elpasolite Cs2KFeF6
functional: r2SCAN+U
calculated band-gap energy: 3.98 eV

CaMg3Te4 (space group P4/mmm)
functional: HSE
calculated band-gap energy: 0.91 eV